DFT results

yttrium zinc oxide Y₂ZnO₄ [C2/m], (201) slab by r2SCAN => surface formation energy 0.85 J m⁻²
indium aluminum nitride InAl₂N₃ [Cmc2₁], (110) slab by r2SCAN => surface formation energy 2.05 J m⁻²
reidite (ZrSiO4) [I41/a], (001) surface by r2SCAN+rVV10 => surface formation energy 1.39 J m⁻²
LaCO [C2/m], (201) surface by r2SCAN+rVV10 => surface formation energy 0.78 J m⁻²
bismuth tungsten oxide Bi₂WO₆ [Aea2], (031) slab by r2SCAN => surface formation energy 0.71 J m⁻²
AgMg2InSe4 [Cm], (100) surface by r2SCAN (remark: may be polar) => surface formation energy 0.46 J m⁻²
ordered Hg₀.₅Zn₀.₅Se₀.₅S₀.₅ [R3m], (112̄0) slab by r2SCAN+rVV10 => surface formation energy 0.44 J m⁻²
NaGd2Te3 [C2/m], (131) surface by r2SCAN => surface formation energy 0.37 J m⁻²
Cu3GaTe4 [I-42m], (112) surface by r2SCAN+rVV10 => surface formation energy 0.61 J m⁻²
SnZnCu₂Te₂Se₂ [P1], (201̄) slab by r2SCAN (remark: may be polar) => surface formation energy 0.42 J m⁻²
nickel zinc germanide Ni₇Zn₆Ge₂ [Fd3̄m], (110) slab, non-spin-polarized by r2SCAN => surface formation energy 1.46 J m⁻²
copper niobium oxide Cu₃Nb₂O₈ [P1̄], (001) slab by r2SCAN => surface formation energy 0.77 J m⁻²